Computed values

Q: What does PET-MAD-S 1.6 (machine-learned potential) give for Ti2Nb3MoSi2 in C2?
A: The ΔEf is -0.47 eV per atom.